First-principles data

BaHf3N4 [No. 194], substitutional bismuth impurity at the hafnium site (Bi(Hf)) (site 2 of 2), 1 of 18 replaced by PBEsol => substitutional energy 6.23 eV
NbPt2 [No. 71], substitutional antimony impurity at the niobium site (Sb(Nb)), 1 of 9 replaced by r²SCAN => substitutional energy 2.38 eV
Mo4SSe2Te5 [No. 8], substitutional bromine impurity at the selenium site (Br(Se)) (site 2 of 2), 1 of 4 replaced by optB88-vdW (remark: doubtful: it includes the strain energy of another functional's geometry) => substitutional energy 0.70 eV
WTi2O6 [P-31m], (10-10) surface, 8.6 Å film by PBEsol => surface energy per unit area 1.43 J/m2
PbCdSn2Se4 [No. 66] by HSE06 => calculated band gap 0.00 eV
CdHg3Se4 [No. 121] by PBEsol => elastic modulus C44 22.16 GPa, Voigt-Reuss-Hill Poisson ratio ν_VRH 0.371, longitudinal sound speed in the polycrystalline material 3.095 km/s, isotropic aggregate VS 1.400 km/s, elastic Debye temperature θD 153.3 K
W2MoSe2S2Te2 [Cm] by rev-vdW-DF2 => direction-averaged hole mass mh (harmonic mean) 0.948 mₑ, enthalpy of mixing ΔH_mix from the Cm end members W2MoS4Te2 and W2MoSe4Te2 9.014 meV/atom
InAl3N4 [No. 160] by HSE06 => lattice constant a 3.188 angstrom, lattice parameter c 31.59 angstrom, density ρ 4.510 g/cm³, average nearest-neighbour interatomic distance 1.906 angstrom, separation of the closest pair of atoms 1.855 angstrom